Computed values

At the PBE0-D3(BJ)//ωB97X-D3(BJ) level, the gas-phase DEA reaction GaF$_3$(CO) + e⁻ → GaF$_2$(CO) + F⁻ (remark: not checked against measurements) shows a thermochemical threshold at 0 K of 2.03 eV.
At the ωB97M-V//ωB97X-D3(BJ) level, the gas-phase dissociative ionization e⁻ + ZrF4(NCMe) → ZrF3(NCMe)⁺ + F + 2 e⁻ (NCMe: acetonitrile) (remark: not checked against measurements) shows a thermochemical threshold at 0 K of 12.27 eV.
At the r2SCAN-D4//ωB97X-D3(BJ) level, the gas-phase ion-pair formation e⁻ + InO(OH) → InO⁺ (as loosely held pieces) + OH⁻ + e⁻ (remark: not checked against measurements) shows a thermochemical threshold at 0 K of 10.54 eV.
At the B2GP-PLYP-D3(BJ)//ωB97X-D3(BJ) level, the EI fragmentation RuF2(CO)4 + e⁻ → [CO]⁺ + RuF2(CO)3 + 2e⁻ (gas phase) (remark: not checked against measurements) shows a thermochemical threshold at 0 K of 15.05 eV.
At the B2GP-PLYP-D3(BJ)//ωB97X-D3(BJ) level, the gas-phase dissociative ionization e⁻ + Ir(NH2)3 → Ir(NH2)2⁺ + NH2 + 2 e⁻ (remark: not checked against measurements; a ground state's spin is unsure) shows a thermochemical threshold at 0 K of 11.47 eV.
At the PBE0-D3(BJ)//ωB97X-D3(BJ) level, the gas-phase dissociative electron attachment e⁻ + Al(iBu) → Al⁻ + iBu (remark: not checked against measurements) shows a thermochemical threshold at 0 K of 2.19 eV.
According to ωB97M-V//ωB97X-D3(BJ), the gas-phase electron-impact dissociative ionization MoH$_2$Cl$_4$ + e⁻ → MoH$_2$Cl$_3$⁺ (rearranged) + Cl + 2e⁻ (remark: not checked against measurements; the neutral has a lower form) has a thermochemical threshold at 0 K of 10.16 eV.
According to PBE0-D3(BJ)//ωB97X-D3(BJ), the gas-phase dissociative ionization e⁻ + Al(CH2tBu)Cl2 → Al(CH2tBu)Cl + Cl⁺ + 2 e⁻ (remark: not checked against measurements) has a thermochemical threshold at 0 K of 17.92 eV.
According to B2GP-PLYP-D3(BJ)//ωB97X-D3(BJ), the gas-phase DEA reaction SeHI + e⁻ → SeH + I⁻ (remark: not checked against measurements) has a thermochemical threshold at 0 K of -1.25 eV.
At the PBE0-D3(BJ)//ωB97X-D3(BJ) level, the gas-phase dissociative ionization e⁻ + WH2 → WH⁺ + H + 2 e⁻ (remark: not checked against measurements) shows a thermochemical threshold at 0 K of 10.88 eV.
According to PBE0-D3(BJ)//ωB97X-D3(BJ), the FeI$_2$(CO)$_2$⁺ (isomerized) + CO + 2e⁻ channel in electron-impact ionization of gas-phase FeI$_2$(CO)$_3$ (remark: not checked against measurements; a ground state's spin is unsure) has a thermochemical threshold at 0 K of 8.98 eV.
According to r2SCAN-D4//ωB97X-D3(BJ), the electron-induced dipolar dissociation of gaseous SnCl$_4$(NH$_3$) into Cl⁻ and SnCl$_3$(NH$_3$)⁺ (remark: not checked against measurements) has a thermochemical threshold at 0 K of 6.90 eV.
According to PBE0-D3(BJ)//ωB97X-D3(BJ), the gas-phase dissociative ionization e⁻ + GaMe(PH3) → Ga(PH3)⁺ + CH3 + 2 e⁻ (remark: not checked against measurements) has a thermochemical threshold at 0 K of 7.85 eV.
At the r2SCAN-D4//ωB97X-D3(BJ) level, the gas-phase dissociative electron attachment e⁻ + As(vinyl)3 → As(vinyl)2 + C2H3⁻ (remark: not checked against measurements) shows a thermochemical threshold at 0 K of 2.06 eV.
At the r2SCAN-D4//ωB97X-D3(BJ) level, the gas-phase dissociative electron attachment e⁻ + tBu-dad → (CH3)3CNCHCHNC(CH2)(CH3)2⁻ (rearranged) + H (parent molecule: 1,4-di-tert-butyl-1,4-diazabutadiene) (remark: not checked against measurements) shows a thermochemical threshold at 0 K of 2.46 eV.
At the ωB97M-V//ωB97X-D3(BJ) level, electron ionization of gaseous SeH with loss of a neutral hydrogen atom to leave Se⁺ + 2e⁻ (remark: not checked against measurements) shows a thermochemical threshold at 0 K of 12.91 eV.
At the r2SCAN-D4//ωB97X-D3(BJ) level, the gas-phase ion-pair formation e⁻ + SnF4(OMe2) → SnF4⁻ + Me2O⁺ + e⁻ (remark: not checked against measurements) shows a thermochemical threshold at 0 K of 7.86 eV.
According to PBE0-D3(BJ)//ωB97X-D3(BJ), the gas-phase dissociative electron attachment e⁻ + SnMe → Sn + CH3⁻ (remark: not checked against measurements; an atom's spin-orbit lowering may be too small) has a thermochemical threshold at 0 K of 2.30 eV.
According to B2GP-PLYP-D3(BJ)//ωB97X-D3(BJ), the gas-phase dissociative electron attachment e⁻ + IrCp(CO)(NH3) → IrCp(CO)⁻ + NH3 (remark: not checked against measurements) has a thermochemical threshold at 0 K of -0.09 eV.
According to r2SCAN-D4//ωB97X-D3(BJ), the electron-induced dipolar dissociation of gaseous LaCl$_2$(SH) into Cl⁻ and LaCl(SH)⁺ (remark: not checked against measurements) has a thermochemical threshold at 0 K of 7.47 eV.
According to r2SCAN-D4//ωB97X-D3(BJ), the gas-phase dissociative electron attachment e⁻ + Hf(tBu)(OMe)3 → Hf(OMe)3 + tBu⁻ (remark: not checked against measurements) has a thermochemical threshold at 0 K of 2.84 eV.
According to PBE0-D3(BJ)//ωB97X-D3(BJ), the gas-phase DEA reaction NiFCl + e⁻ → NiCl + F⁻ (remark: not checked against measurements) has a thermochemical threshold at 0 K of 1.46 eV.
At the PBE0-D3(BJ)//ωB97X-D3(BJ) level, the gas-phase dissociative electron attachment e⁻ + BCl2(OPh) → BCl(OPh)⁻ + Cl (remark: not checked against measurements) shows a thermochemical threshold at 0 K of 4.06 eV.
At the CCSD(T)//ωB97X-D3(BJ) level, the gas-phase dissociative ionization e⁻ + CF2=CH → C2HF⁺ + F + 2 e⁻ (parent molecule: 2,2-difluorovinyl radical) (remark: not checked against measurements) shows a thermochemical threshold at 0 K of 13.83 eV.